According to r²SCAN, AlCa₂Zn (Cmcm) has an electron-phonon coupling constant λ of 0.405 and an electronic mean free path at T = 300 K of 5.929 nm.